DFT results

Calculations on one Cl2 molecule in GeS2 in the amorphous state (at one cell's bottleneck, centred 2.29 Å from the nearest atom of the undisturbed glass, closest contact Cl to S 2.82 Å) with PBE0-D3(BJ) on r²SCAN+rVV10 geometries (remark: not checked against measurements; a learned potential made the glass; for the intact gas, which may also react with the glass) yield an overall permeation barrier along the optimal minimum-energy path (MEP) through the glass, referenced to the isolated gas species of 0.95 eV and a diffusion barrier (highest point on the lowest-barrier path through the glass, relative to the lowest-energy site) of 1.46 eV. With ωB97M-V//ωB97X-D3(BJ), we obtain for the gas-phase oxidative addition Ir(EtCp)(CO) + CH3CH2I → Ir(C2H5)(EtCp)I(CO) (remark: this method missed its lab check on activation energies; strong spin-orbit coupling is left out; backside and radical paths weren't searched) a Δ‡H at 298 K (singlet PES, referenced to separated reactants) of -28.2 kJ mol⁻¹. Calculations on an O atom (bonded to 2 In and 2 Ga; 2.79 Å from the defect) at interstitial H (charge +1; as a hydroxyl; nearest metals Ga at 2.5 Å, Zn at 2.6 Å, Zn at 2.8 Å, In at 2.9 Å and In at 2.9 Å) in amorphous mixed oxide of indium, gallium and zinc in the atomic proportions 2:3:1 with r²SCAN (remark: such values missed their lab check; a learned potential made the glass; the sign means little, as η is near 1) yield an electric quadrupole coupling constant C_Q of the O-17 nucleus of 2.78 MHz and a η_Q of 0.98. Calculations on the reaction B(CH3)3(g) → B(CH3)2* + CH3* (dissociative adsorption; B(CH3)2 goes to the Ge rest atom and CH3 to the Ge adatom) at an adatom and the nearest rest atom (bare Ge and bare Ge) on clean Ge(111)-2x2, adatom model (1.66 nm² cell) with rev-vdW-DF2//r²SCAN+rVV10 (remark: not checked against measurements) yield a reactant adsorption energy (negative if bound) of -0.38 eV, a reaction energy relative to the separated reactants of -0.26 eV and an E(product, best site found) − E(separated reactants) of -0.54 eV. Calculations on HCHO* → HCO* + H* on ethylbenzene-precovered Mo(110) (1.7 molecules/nm²) (1.75 nm² cell, PhEt: ethylbenzene) with r²SCAN+rVV10//rev-vdW-DF2 (remark: the same calculation in rev-vdW-DF2 missed its lab check on clean surfaces' barriers; the search may have missed a lower arrangement of the layer) yield an E_a from the adsorbed reactant of 0.41 eV and a reverse barrier referenced to the products adsorbed separately of 0.96 eV. Calculations on wurtzite AlN alloyed with Zn and Zr at 8.33% and 8.33% of the cation sites, respectively ((0001) film at +1% biaxial strain, one quasi-random Al40Zn4Zr4N48 cell, uniform polarization reversal through the layered hexagonal structure) with r²SCAN+rVV10 yield a mean anion travel with respect to the cation sublattice of 1.101 angstrom and a path-averaged dynamical charge of the anion of -3.00 e. Calculations on an In atom (bonded to 5 O and 1 H; to 6 O without the defect; 1.85 Å from the defect) at an O vacancy with one H 2.9 Å away (charge -1; as H on metal; the missing O was bonded to 2 In, 1 Ga and 1 Zn; the metals nearest to the vacant site are In at 1.4 Å, Ga at 1.7 Å, In at 2.5 Å, Zn at 2.5 Å and In at 3.6 Å) in amorphous In-Ga-Zn oxide (In:Ga:Zn = 3:1:1) with LAK on r²SCAN geometries (remark: such values missed their lab check, which had only other elements; a learned potential made the glass; metals trap two of the electrons, and in HSE06 such forms are almost never as stable as charge +1) yield a C_Q(¹¹⁵In) of 185 MHz. With r²SCAN ΔSCF on r²SCAN+rVV10 geometries, we obtain for a surface W atom (bonded to 10 W, and to Cl of the adsorbate; level with the adsorbate-free surface's top heavy atom; one of 4 alike) beside the adsorbed product of the step BCl3 → BCl2* + Cl* on clean (110) surface of tungsten (coverage 0.88 per nm²) (remark: its lab check passed, but had no case like this; the product may have lower forms) a W 4f7/2 core-level binding energy relative to E_F (calibrated against one experimental peak) of 31.24 eV, a W 4f7/2 core-level shift with respect to the substrate line of -0.15 eV, a W 4f7/2 XPS shift due to initial-state effects, measured from the substrate's own peak of 0.05 eV and a W 4f7/2 XPS shift due to final-state effects, measured from the substrate's own peak of -0.20 eV. With HSE06 on r²SCAN geometries, we obtain for an O atom (neighbours Ga at 1.86 Å (which has 4 O), Ga at 1.90 Å (4 O), Ga at 1.92 Å (4 O); 3.82 Å from the defect) at an O vacancy (charge +2; the missing O was bonded to 1 In and 2 Ga; nearest metals In at 1.9 Å, Ga at 2.0 Å, Ga at 2.6 Å, Ga at 2.7 Å and In at 3.3 Å) in amorphous In-Ga oxide (In:Ga = 1:5) (remark: such values missed their lab check; a learned potential made the glass; includes a lasting rearrangement of the glass) an electric quadrupole coupling constant C_Q of the O-17 nucleus of 5.19 MHz and a η_Q of 0.49. Calculations on an As atom (bonded to 3 Pt of the surface) of reacted AsH3 (split into As (on Pt) and 3 × H (on Pt)) on clean (111) surface of platinum (coverage 0.94 per nm²) with RPBE ΔSCF on r²SCAN+rVV10 geometries (remark: not checked against measurements; other products may be lower) yield an E_B(As 3d5/2) + Φ(adsorbate-free surface) − E_B(As 3d5/2 of As bonded to 3 H in gas-phase AsH3) of -2.29 eV. Calculations on 1.9 Cl/nm² adsorbed on the initially bare 4H-SiC (11-20) surface (1.07 nm² cell) with HSE06//r²SCAN+rVV10 (remark: r2SCAN+rVV10 missed its lab check on level shifts) yield a VBM of the upper half of the slab vs. vacuum of -6.22 eV and a LUMO level of the upper half of the slab relative to vacuum of -4.77 eV. With RPBE on r²SCAN+rVV10 geometries, we obtain for a shorted capacitor of polar (Pca21) Hf0.5Zr0.5O2 (001) between Ti-ended TiN(111) electrodes (8 cation planes thick, ordered alloy, rock-salt TiN strained to fit the film, abrupt single-domain model, polarization counted from cubic fluorite, with Al in place of the metal of the electrode's first plane at its top interface, at the bottom electrode) (remark: the same calculation in r2SCAN+rVV10 missed its lab check; electrons in the film probably pin an interface's barrier; includes any change in the interface's bonding) an electron barrier with polarization pointing away from the electrode minus that with it pointing toward the electrode of 0.56 eV.